Simulation summary

With HSE06-D3(BJ)//r2SCAN+rVV10, we obtain for the reaction Al-O-H* + SiMe3(NMe2) → Al-O-SiMe3* + HNMe2 (next cycle's ligand exchange; following O-H* + AlMe3 → O-AlMe2* + CH4 and then O-AlMe2* + H2O → O-AlMe(OH)* + CH4 and then O-AlMe(OH)* + H2O → O-Al(OH)2* + CH4; the grafted Al is bonded to one O and one OH of the surface) on α-cristobalite SiO2(101) with 4.9 single silanols per nm² (1.63 nm² cell) (remark: the starting surface has a lower form) a computed band gap of the thin slab before the reaction step (surface states included) of 7.22 eV, a vacuum-aligned highest occupied eigenvalue of the initial slab of -8.48 eV, a lowest unoccupied eigenvalue of the slab prior to the step (E_vac = 0) of -1.26 eV, a computed E_LUMO − E_HOMO of the thin slab after the step (surface states counted, any volatile product removed) of 6.26 eV, a post-reaction HOMO level of the slab relative to E_vac (any gaseous by-product removed) of -7.70 eV and a slab LUMO energy relative to vacuum after the reaction step (any gaseous product removed) of -1.44 eV.